Si(001)-(2×1):H with non-rebonded SB steps, reaction GeH2(g) + H* → GeH3* (insertion in a surface bond) at a surface Si atom at a step's edge, 4.73 nm² slab cell | HSE06-D3(BJ)//r2SCAN+rVV10 (remark: not checked against measurements) | activation energy with respect to the adsorbed reactant 0.32 eV | saddle-point energy relative to the separated reactants -0.77 eV | activation energy for the back reaction 1.42 eV
low-cristobalite SiO2(101) carrying 4.9 single silanol (≡Si–OH) sites per nm², etch step (*O)3Si(OCH3) + H2O(g) → (*O)2Si(OCH3)(OH) + *OH (H2O breaking the Si-O back bond), periodic slab with a lateral area of 1.63 nm² | rev-vdW-DF2//r2SCAN+rVV10 (remark: r2SCAN+rVV10 missed its lab check on barriers) | reaction barrier measured from the adsorbed initial state 1.75 eV | relative TS energy (separated reactants = 0) 1.08 eV | energy barrier for the reverse reaction 0.40 eV